Simulation summary

- CTe$_2$ (carbon ditelluride) [Pa-3, No. 205]: rVV10 calculated E$_g$ 1.04 eV
- VCo2Ge [Fm-3m]: r²SCAN calculated E$_g$ 0.00 eV